At the DFT-r2SCAN level, the (110) facet of BiAuCa<sub>2</sub> [Fm-3m, #225] (slab thickness = 10.6 Å) shows an electron affinity (EA) of 3.04 eV.